{"compound": "melt-quenched amorphous Ge27As26Se35S12 (at.%)", "method": "r2SCAN+rVV10", "remark": "a learned potential made the glass", "ρ [g cm⁻³]": 4.256, "Young's modulus [GPa]": 23.6, "mean coordination number": 2.79, "average distance between bonded atoms [Å]": 2.399, "formation energy E_f [eV/atom]": -0.112}